Computed values

Crystal; System; Method; Remark; Average high-frequency dielectric constant ε_∞
6.25 cat.% Al + 3.12 cat.% Ce co-doped tetragonal HfO2 (P42/nmc) with compensating O vacancies on 1.56% of O sites; cell and ions relaxed to zero stress, single Hf29Al2CeO63 SQS cell; r²SCAN; "not checked against measurements; the tetragonal cell is distorted, and is tetragonal only on average"; 4.66
tetragonal (P42/nmc) ZrO2 with Ba on 3.12% of the cation sites and compensating vacancies on 1.56% of the O sites; clamped to the polar phase's (111) plane at +2% biaxial strain, in its own lowest orientation, one quasi-random Zr31BaO63 cell; DFT-LDA; "not checked against measurements; the tetragonal cell is distorted, and is tetragonal only on average"; 5.48
tetragonal P42/nmc Hf0.5Zr0.5O2 with Y and W substituting 12.5% and 6.25% of the cations, respectively; cell and ions relaxed to zero stress, single Hf13Zr13Y4W2O64 SQS cell; DFT-LDA; "not checked against measurements; the tetragonal cell is distorted, and is tetragonal only on average; the atoms moved further after the cell was relaxed, which leaves some stress"; 5.36
m-HfO2 (space group P21/c) with substitutional Al at 12.5% of cation sites and F at 6.25% of anion sites; cell and ions relaxed to zero stress, single Hf28Al4O60F4 SQS cell; r²SCAN+rVV10; not checked against measurements; 4.30
monoclinic HfO2, space group P21/c, with Si on 3.12% and Ti on 3.12% of cation sites; cell and ions relaxed to zero stress, single Hf30SiTiO64 SQS cell; DFT-LDA; not checked against measurements; 5.02
Hf0.5Zr0.5O2 (polar orthorhombic, Pca2_1) co-doped with Al on 6.25% and Ga on 6.25% of cation sites, with charge-compensating vacancies on 3.12% of the O sublattice; cell and ions relaxed to zero stress, single Hf14Zr14Al2Ga2O62 SQS cell; r²SCAN+rVV10; "not checked against measurements; the polar phase is strongly distorted"; 4.69
polar orthorhombic (Pca21) HfO2 with Er on 12.5% of the cation sites and compensating vacancies on 3.12% of the O sites; stress-free, one quasi-random Hf28Er4O62 cell; HSE; not checked against measurements; 4.30
tetragonal (P42/nmc) ZrO2 with Sc on 12.5% of the cation sites and F on 6.25% of the anion sites; stress-free, one quasi-random Zr28Sc4O60F4 cell; HSE; "not checked against measurements; the tetragonal cell is distorted, and is tetragonal only on average"; 4.50
m-ZrO2 (space group P21/c) with substitutional Y at 6.25% and Sc at 6.25% of cation sites plus charge-compensating vacancies at 3.12% of O sites; cell and ions relaxed to zero stress, single Zr28Y2Sc2O62 SQS cell; r²SCAN; not checked against measurements; 4.70
monoclinic (P21/c) ZrO2 with La on 3.12% of the cation sites and F on 1.56% of the anion sites; stress-free, one quasi-random Zr31LaO63F cell; r²SCAN+rVV10; not checked against measurements; 4.85
Ga-substituted polar orthorhombic Hf0.5Zr0.5O2 with Ga on 12.5% of cation sites and 3.12% of the O sites vacant to compensate it; cell and ions relaxed to zero stress, single Hf14Zr14Ga4O62 SQS cell; GGA-PBEsol; not checked against measurements; 5.15
monoclinic ZrO2, space group P21/c, doped with samarium (12.5% of cation sites) and containing 3.12% compensating oxygen vacancies; cell and ions relaxed to zero stress, single Zr28Sm4O62 SQS cell; HSE; not checked against measurements; 4.40
HfO2 in the tetragonal P42/nmc structure with Pb replacing 3.12% of the cations, charge-balanced by vacancies on 1.56% of the O sites; cell and ions relaxed to zero stress, single Hf31PbO63 SQS cell; r²SCAN; "not checked against measurements; the tetragonal cell is distorted, and is tetragonal only on average"; 4.77
monoclinic (P21/c) HfO2 with La on 3.12% of the cation sites, Al on 3.12% of the cation sites and compensating vacancies on 1.56% of the O sites; stress-free, one quasi-random Hf30LaAlO63 cell; GGA-PBEsol; not checked against measurements; 4.91
monoclinic (P21/c) Hf0.5Zr0.5O2 with Pb on 6.25% of the cation sites and compensating vacancies on 3.12% of the O sites; stress-free, one quasi-random Hf15Zr15Pb2O62 cell; DFT-LDA; not checked against measurements; 5.34
monoclinic ZrO2, space group P21/c, with Ba on 3.12% and Ta on 6.25% of cation sites; cell and ions relaxed to zero stress, single Zr29Ta2BaO64 SQS cell; DFT-LDA; not checked against measurements; 5.37